First-principles data

When an O atom (neighbours Ga at 1.82 Å (which has 4 O), Ga at 1.88 Å (4 O), Ga at 1.98 Å (5 O); 2.35 Å from the defect) at interstitial H (charge 0; as unbonded H; nearest metals Ga at 2.4 Å, Ga at 2.7 Å, Ga at 2.8 Å, Ga at 2.9 Å and Ga at 3.0 Å) in Ga$_{2}$O$_{3}$ in the amorphous phase is calculated with HSE06 on r2SCAN geometries (remark: a learned potential made the glass; this form is never the stable one in HSE06), the net s spin on the atom (in its PAW sphere) is 0.005 electrons and the net p spin on the atom (in its PAW sphere) is 0.041 electrons. We ran HSE06 on r2SCAN geometries on a Zn atom (neighbours O at 1.96, 1.99, 2.00 and 2.01 Å; nearest metal Zn at 2.80 Å; 3.87 Å from the defect) at an O vacancy (charge +1; the missing O was bonded to 4 Zn; nearest metals Zn at 1.5 Å, Zn at 2.0 Å, Zn at 2.0 Å, Zn at 2.9 Å and Zn at 3.5 Å) in Ga-Zn-O in the amorphous phase (Ga:Zn at. ratio 1:5) (remark: a learned potential made the glass; this form is never the stable one in HSE06) and found that its net s spin on the atom (in its PAW sphere) is 0.001 electrons, its net p spin on the atom (in its PAW sphere) is 0.000 electrons and its net d spin on the atom (in its PAW sphere) is 0.002 electrons. When a Ga atom (neighbours O at 1.82, 1.87, 1.88 and 1.90 Å; nearest metal Zn at 2.99 Å; 2.31 Å from the defect) at an O vacancy (charge +1; the missing O was bonded to 2 In and 2 Ga; nearest metals In at 2.1 Å, Ga at 2.3 Å, In at 2.3 Å, Ga at 2.4 Å and In at 3.0 Å) in amorphous multicomponent oxide with In, Ga and Zn cations in a mole ratio of 3:2:1 is calculated with DFT-r2SCAN (remark: a learned potential made the glass; it may ionize in a larger cell; this form is never the stable one in HSE06), the net s spin on the atom (in its PAW sphere) is 0.005 electrons, the net p spin on the atom (in its PAW sphere) is 0.002 electrons and the net d spin on the atom (in its PAW sphere) is 0.002 electrons. When an O atom (neighbours Ga at 1.84 Å (which has 4 O), In at 2.02 Å (3 O), In at 2.25 Å (5 O); 4.25 Å from the defect) at interstitial H (charge 0; as a hydroxyl; nearest metals Ga at 2.4 Å, Ga at 2.6 Å, In at 2.7 Å, In at 2.8 Å and Ga at 2.8 Å) in In-Ga-O in the amorphous phase (In:Ga at. ratio 1:1) is calculated with LAK on r2SCAN geometries (remark: a learned potential made the glass; this form is never the stable one in HSE06), the net s spin on the atom (in its PAW sphere) is 0.005 electrons and the net p spin on the atom (in its PAW sphere) is 0.052 electrons. When a Zn atom (neighbours O at 1.85, 1.87 and 2.05 Å; H at 1.81 Å; nearest metal Zn at 2.91 Å; 1.81 Å from the defect) at interstitial H (charge 0; as H on metal; nearest metals Zn at 1.8 Å, Zn at 1.8 Å, Zn at 2.0 Å, Zn at 2.6 Å and Ga at 2.8 Å) in Ga-Zn-O in the amorphous phase (Ga:Zn at. ratio 1:2) is calculated with HSE06 on r2SCAN geometries (remark: a learned potential made the glass; the structure isn't a minimum in HSE06; this form is never the stable one in HSE06), the net s spin on the atom (in its PAW sphere) is -0.008 electrons, the net p spin on the atom (in its PAW sphere) is 0.015 electrons and the net d spin on the atom (in its PAW sphere) is 0.039 electrons. When an In atom (neighbours O at 2.02, 2.06, 2.08, 2.12 and 2.65 Å; nearest metal Zn at 2.88 Å; 4.08 Å from the defect) at an O vacancy (charge +1; the missing O was bonded to 3 In and 1 Zn; nearest metals Zn at 1.9 Å, In at 2.1 Å, In at 2.6 Å, In at 2.6 Å and In at 3.2 Å) in amorphous In-Ga-Zn oxide (In:Ga:Zn = 2:1:3) is calculated with LAK on r2SCAN geometries (remark: a learned potential made the glass; it may ionize in a larger cell; this form is never the stable one in HSE06), the net s spin on the atom (in its PAW sphere) is 0.001 electrons, the net p spin on the atom (in its PAW sphere) is 0.000 electrons and the net d spin on the atom (in its PAW sphere) is 0.000 electrons. We ran DFT-r2SCAN on an In atom (neighbours O at 2.08, 2.20, 2.23 and 2.31 Å; nearest metal Ga at 2.91 Å; 1.47 Å from the defect) with the most spin in its sphere at an O vacancy holding one H (charge 0; as H on metal; the missing O was bonded to 1 In and 2 Ga; nearest metals In at 1.5 Å, Ga at 1.8 Å, Zn at 2.3 Å, Ga at 2.8 Å and Zn at 3.7 Å) in amorphous In-Ga-Zn oxide (In:Ga:Zn = 1:2:1) (remark: a learned potential made the glass; this form is never the stable one in HSE06) and found that its net s spin on the atom (in its PAW sphere) is 0.098 electrons, its net p spin on the atom (in its PAW sphere) is 0.074 electrons and its net d spin on the atom (in its PAW sphere) is 0.007 electrons. When an H atom (neighbours In at 1.81 Å (which has 5 O), In at 2.11 Å (4 O); nearest O at 2.63 and 2.69 Å) at an O vacancy holding one H (charge 0; as H on metal; the missing O was bonded to 3 In and 1 Ga; nearest metals In at 1.8 Å, In at 2.4 Å, Ga at 2.5 Å, In at 3.5 Å and In at 3.6 Å) in amorphous multicomponent oxide with In, Ga and Zn cations in a mole ratio of 2:1:1 is calculated with LAK on r2SCAN geometries (remark: a learned potential made the glass; this form is never the stable one in HSE06), the net s spin on the atom (in its PAW sphere) is 0.004 electrons. We ran LAK on r2SCAN geometries on an In atom (neighbours O at 2.10, 2.12, 2.14, 2.20, 2.23 and 2.27 Å; nearest metal In at 3.07 Å; 4.95 Å from the defect) at an O vacancy (charge +1; the missing O was bonded to 1 Ga and 3 Zn; nearest metals Ga at 1.6 Å, Zn at 2.0 Å, Zn at 2.1 Å, Zn at 2.3 Å and Zn at 3.3 Å) in amorphous In-Ga-Zn oxide (In:Ga:Zn = 1:1:2) (remark: a learned potential made the glass; this form is never the stable one in HSE06) and found that its net s spin on the atom (in its PAW sphere) is 0.002 electrons, its net p spin on the atom (in its PAW sphere) is 0.001 electrons and its net d spin on the atom (in its PAW sphere) is 0.001 electrons. We ran HSE06 on r2SCAN geometries on an In atom (neighbours O at 2.08, 2.09, 2.13, 2.24, 2.38 and 2.64 Å; nearest metal Zn at 2.85 Å; 5.76 Å from the defect) at an O vacancy holding one H (charge 0; as H on metal; the missing O was bonded to 1 In, 1 Ga and 1 Zn; nearest metals Ga at 1.9 Å, Zn at 2.3 Å, In at 2.3 Å, Zn at 2.7 Å and In at 3.2 Å) in amorphous InGaZnO4 of low density (5.24 g/cm³) (remark: a learned potential made the glass; it may ionize in a larger cell; this form is never the stable one in HSE06) and found that its net s spin on the atom (in its PAW sphere) is 0.002 electrons, its net p spin on the atom (in its PAW sphere) is 0.000 electrons and its net d spin on the atom (in its PAW sphere) is 0.000 electrons. We ran LAK on r2SCAN geometries on a Ga atom (neighbours O at 1.83, 1.86, 1.86 and 1.89 Å; nearest metal Ga at 2.82 Å; 2.0 Å from the defect) at an O vacancy (charge +1; the missing O was bonded to 1 In and 2 Ga; nearest metals Ga at 1.8 Å, Ga at 2.0 Å, In at 3.1 Å, Ga at 3.2 Å and Zn at 3.3 Å) in amorphous multicomponent oxide with In, Ga and Zn cations in a mole ratio of 1:4:1 (remark: a learned potential made the glass; this form is never the stable one in HSE06) and found that its net s spin on the atom (in its PAW sphere) is 0.004 electrons, its net p spin on the atom (in its PAW sphere) is 0.009 electrons and its net d spin on the atom (in its PAW sphere) is 0.009 electrons. When a Zn atom (neighbours O at 1.93, 1.97, 1.97 and 2.18 Å; nearest metal Ga at 2.92 Å; 3.25 Å from the defect) at an O vacancy (charge +1; the missing O was bonded to 2 Ga and 1 Zn; nearest metals Zn at 1.9 Å, Ga at 2.1 Å, Ga at 2.3 Å, Ga at 3.2 Å and Zn at 3.2 Å) in Ga-Zn-O in the amorphous phase (Ga:Zn at. ratio 1:1) is calculated with HSE06 on r2SCAN geometries (remark: a learned potential made the glass; it may ionize in a larger cell; this form is never the stable one in HSE06), the net s spin on the atom (in its PAW sphere) is 0.008 electrons, the net p spin on the atom (in its PAW sphere) is 0.005 electrons and the net d spin on the atom (in its PAW sphere) is 0.003 electrons. When a Ga atom (neighbours O at 1.81, 1.84, 1.85 and 1.86 Å; nearest metal Ga at 2.84 Å; 2.88 Å from the defect) at interstitial H (charge 0; as unbonded H; nearest metals Ga at 2.2 Å, Ga at 2.9 Å, Ga at 3.0 Å, Ga at 3.1 Å and Ga at 3.1 Å) in In-Ga-O in the amorphous phase (In:Ga at. ratio 1:5) is calculated with HSE06 on r2SCAN geometries (remark: a learned potential made the glass; this form is never the stable one in HSE06), the net s spin on the atom (in its PAW sphere) is -0.001 electrons, the net p spin on the atom (in its PAW sphere) is -0.001 electrons and the net d spin on the atom (in its PAW sphere) is 0.000 electrons. When an O atom (neighbours In at 2.05 Å (which has 6 O), In at 2.08 Å (4 O), In at 2.16 Å (6 O); 2.49 Å from the defect) at an O vacancy holding two H (charge +1; as two H on metals; the missing O was bonded to 1 In and 3 Zn; nearest metals In at 1.9 Å, Zn at 2.1 Å, Zn at 2.2 Å, Zn at 2.4 Å and In at 3.3 Å) in In-Zn-O in the amorphous phase (In:Zn at. ratio 1:3) is calculated with HSE06 on r2SCAN geometries (remark: a learned potential made the glass; the structure isn't a minimum in HSE06; this form is never the stable one in HSE06), the net s spin on the atom (in its PAW sphere) is 0.002 electrons and the net p spin on the atom (in its PAW sphere) is 0.051 electrons. We ran HSE06 on r2SCAN geometries on a Zn atom (neighbours O at 1.97, 2.09, 2.12, 2.16 and 2.21 Å; nearest metal Zn at 2.82 Å; 2.71 Å from the defect) at an O vacancy holding two H (charge +1; as two H on metals; the missing O was bonded to 2 Ga and 2 Zn; nearest metals Ga at 2.2 Å, Zn at 2.4 Å, Ga at 2.4 Å, Zn at 2.6 Å and Ga at 3.6 Å) in Ga-Zn-O in the amorphous phase (Ga:Zn at. ratio 2:1) (remark: a learned potential made the glass; this form is never the stable one in HSE06) and found that its net s spin on the atom (in its PAW sphere) is -0.002 electrons, its net p spin on the atom (in its PAW sphere) is -0.002 electrons and its net d spin on the atom (in its PAW sphere) is 0.000 electrons. When an O atom (neighbours Ga at 1.89 Å (which has 4 O), Zn at 1.96 Å (4 O), Zn at 2.00 Å (4 O), Zn at 2.14 Å (4 O); 2.67 Å from the defect) at an O vacancy (charge +1; the missing O was bonded to 4 Zn; nearest metals Zn at 1.9 Å, Zn at 2.0 Å, Zn at 2.3 Å, Zn at 2.5 Å and Zn at 2.6 Å) in amorphous multicomponent oxide with In, Ga and Zn cations in a mole ratio of 1:3:6 is calculated with LAK on r2SCAN geometries (remark: a learned potential made the glass; it may ionize in a larger cell; this form is never the stable one in HSE06), the net s spin on the atom (in its PAW sphere) is 0.006 electrons and the net p spin on the atom (in its PAW sphere) is 0.030 electrons. We ran LAK on r2SCAN geometries on an O atom (neighbours Zn at 1.99 Å (which has 4 O), In at 2.09 Å (4 O), In at 2.19 Å (5 O), Zn at 2.24 Å (5 O); 2.83 Å from the defect) at an O vacancy (charge +1; the missing O was bonded to 2 In, 1 Ga and 1 Zn; nearest metals Ga at 1.8 Å, In at 2.0 Å, Zn at 2.4 Å, In at 2.7 Å and In at 3.6 Å) in amorphous multicomponent oxide with In, Ga and Zn cations in a mole ratio of 5:1:6 (remark: a learned potential made the glass; this form is never the stable one in HSE06) and found that its net s spin on the atom (in its PAW sphere) is 0.003 electrons and its net p spin on the atom (in its PAW sphere) is 0.055 electrons. We ran HSE06 on r2SCAN geometries on an In atom (neighbours O at 2.06, 2.11, 2.14, 2.16 and 2.22 Å; nearest metal In at 2.95 Å; 2.22 Å from the defect) at an O vacancy (charge +1; the missing O was bonded to 2 In and 2 Ga; nearest metals Ga at 1.8 Å, In at 2.1 Å, In at 2.2 Å, Ga at 2.5 Å and Ga at 3.8 Å) in amorphous In-Ga oxide (In:Ga = 1:2) (remark: a learned potential made the glass; this form is never the stable one in HSE06) and found that its net s spin on the atom (in its PAW sphere) is 0.004 electrons, its net p spin on the atom (in its PAW sphere) is 0.005 electrons and its net d spin on the atom (in its PAW sphere) is 0.005 electrons. When an In atom (neighbours O at 2.10, 2.14, 2.15, 2.18 and 2.19 Å; nearest metal Ga at 3.01 Å; 2.41 Å from the defect) at an O vacancy (charge +1; the missing O was bonded to 3 In and 1 Ga; nearest metals Ga at 1.8 Å, In at 2.4 Å, In at 2.5 Å, In at 2.6 Å and Zn at 3.0 Å) in amorphous In-Ga-Zn oxide (In:Ga:Zn = 1:3:2) is calculated with LAK on r2SCAN geometries (remark: a learned potential made the glass; this form is never the stable one in HSE06), the net s spin on the atom (in its PAW sphere) is 0.007 electrons, the net p spin on the atom (in its PAW sphere) is 0.005 electrons and the net d spin on the atom (in its PAW sphere) is 0.003 electrons. We ran HSE06 on r2SCAN geometries on an In atom (neighbours O at 2.10, 2.12 and 2.17 Å; nearest metal Zn at 2.98 Å; 1.53 Å from the defect) with the most spin in its sphere at an O vacancy (charge +1; the missing O was bonded to 2 In and 1 Ga; nearest metals In at 1.5 Å, Ga at 2.6 Å, In at 2.7 Å, Zn at 3.2 Å and In at 4.7 Å) in amorphous multicomponent oxide with In, Ga and Zn cations in a mole ratio of 4:1:1 (remark: a learned potential made the glass; this form is never the stable one in HSE06) and found that its net s spin on the atom (in its PAW sphere) is 0.227 electrons, its net p spin on the atom (in its PAW sphere) is 0.105 electrons and its net d spin on the atom (in its PAW sphere) is -0.002 electrons. When an O atom (neighbours Zn at 1.97 Å (which has 4 O), In at 2.13 Å (4 O), Zn at 2.23 Å (5 O), In at 2.23 Å (4 O); 2.23 Å from the defect) at an O vacancy (charge +1; the missing O was bonded to 3 In; nearest metals In at 2.0 Å, In at 2.0 Å, In at 2.2 Å, Zn at 3.2 Å and Zn at 3.2 Å) in amorphous In-Zn oxide (In:Zn = 1:5) is calculated with LAK on r2SCAN geometries (remark: a learned potential made the glass; it may ionize in a larger cell; this form is never the stable one in HSE06), the net s spin on the atom (in its PAW sphere) is 0.007 electrons and the net p spin on the atom (in its PAW sphere) is 0.062 electrons. When an O atom (neighbours Zn at 1.86 Å (which has 4 O), Zn at 1.95 Å (4 O), In at 2.19 Å (6 O); 2.4 Å from the defect) at interstitial H (charge 0; as H on metal; nearest metals Zn at 1.7 Å, In at 2.1 Å, Zn at 3.0 Å, Zn at 3.3 Å and In at 3.4 Å) in In-Zn-O in the amorphous phase (In:Zn at. ratio 2:1) is calculated with HSE06 on r2SCAN geometries (remark: a learned potential made the glass; the structure isn't a minimum in HSE06; this form is never the stable one in HSE06), the net s spin on the atom (in its PAW sphere) is 0.006 electrons and the net p spin on the atom (in its PAW sphere) is 0.153 electrons. We ran DFT-r2SCAN on an O atom (neighbours Ga at 1.84 Å (which has 4 O), Ga at 1.87 Å (5 O), Ga at 1.94 Å (3 O); 2.93 Å from the defect) at an O vacancy (charge +1; the missing O was bonded to 3 Ga; nearest metals Ga at 1.6 Å, Ga at 2.0 Å, Ga at 2.1 Å, Zn at 3.1 Å and Ga at 3.1 Å) in amorphous Ga-Zn oxide (Ga:Zn = 5:1) (remark: a learned potential made the glass; this form is never the stable one in HSE06) and found that its net s spin on the atom (in its PAW sphere) is 0.009 electrons and its net p spin on the atom (in its PAW sphere) is 0.041 electrons. When an H atom (neighbours Zn at 1.80 Å (which has 3 O), Zn at 1.83 Å (3 O), Zn at 1.99 Å (3 O); nearest O at 2.68 and 2.71 Å; H at 2.27 Å) at an O vacancy holding two H (charge +1; as two H on metals; the missing O was bonded to 1 In and 3 Zn; nearest metals Zn at 1.8 Å, Zn at 1.9 Å, Zn at 2.1 Å, In at 2.6 Å and Ga at 3.2 Å) in amorphous In-Ga-Zn oxide (In:Ga:Zn = 1:1:4) is calculated with HSE06 on r2SCAN geometries (remark: a learned potential made the glass; this form is never the stable one in HSE06), the net s spin on the atom (in its PAW sphere) is 0.078 electrons. We ran DFT-r2SCAN on a Ga atom (neighbours O at 1.79, 1.86, 1.91 and 1.93 Å; nearest metal Zn at 2.88 Å; 3.27 Å from the defect) at interstitial H (charge 0; as H on metal; nearest metals Zn at 1.7 Å, Zn at 2.0 Å, In at 3.1 Å, Ga at 3.1 Å and Zn at 3.3 Å) in amorphous In-Ga-Zn oxide (In:Ga:Zn = 2:1:2) (remark: a learned potential made the glass; the structure isn't a minimum in HSE06; this form is never the stable one in HSE06) and found that its net s spin on the atom (in its PAW sphere) is -0.002 electrons, its net p spin on the atom (in its PAW sphere) is -0.002 electrons and its net d spin on the atom (in its PAW sphere) is 0.001 electrons. We ran LAK on r2SCAN geometries on an In atom (neighbours O at 2.13, 2.13, 2.14, 2.17 and 2.19 Å; nearest metal In at 3.22 Å; 4.53 Å from the defect) at an O vacancy (charge +1; the missing O was bonded to 2 Ga and 1 Zn; nearest metals Ga at 1.8 Å, Zn at 2.0 Å, In at 2.5 Å, Ga at 3.0 Å and Zn at 3.2 Å) in amorphous multicomponent oxide with In, Ga and Zn cations in a mole ratio of 2:3:1 (remark: a learned potential made the glass; it may ionize in a larger cell; this form is never the stable one in HSE06) and found that its net s spin on the atom (in its PAW sphere) is 0.005 electrons, its net p spin on the atom (in its PAW sphere) is 0.002 electrons and its net d spin on the atom (in its PAW sphere) is 0.001 electrons. We ran LAK on r2SCAN geometries on an O atom (neighbours In at 2.12 Å (which has 5 O), In at 2.13 Å (5 O), In at 2.17 Å (5 O); 2.41 Å from the defect) at an O vacancy (charge +1; the missing O was bonded to 3 In and 1 Zn; nearest metals Zn at 1.9 Å, In at 2.1 Å, In at 2.2 Å, In at 2.8 Å and Zn at 3.0 Å) in amorphous multicomponent oxide with In, Ga and Zn cations in a mole ratio of 5:1:3 (remark: a learned potential made the glass; it may ionize in a larger cell; this form is never the stable one in HSE06) and found that its net s spin on the atom (in its PAW sphere) is 0.007 electrons and its net p spin on the atom (in its PAW sphere) is 0.037 electrons. We ran HSE06 on r2SCAN geometries on an H atom (neighbours Ga at 1.59 Å (which has 3 O); nearest O at 2.50 and 2.60 Å) at an O vacancy holding one H (charge 0; as H on metal; the missing O was bonded to 1 In, 1 Ga and 2 Zn; nearest metals In at 1.7 Å, In at 2.2 Å, In at 2.3 Å, Zn at 2.9 Å and Ga at 3.4 Å) in amorphous In-Ga-Zn oxide (In:Ga:Zn = 4:2:3) (remark: a learned potential made the glass; this form is never the stable one in HSE06) and found that its net s spin on the atom (in its PAW sphere) is 0.002 electrons.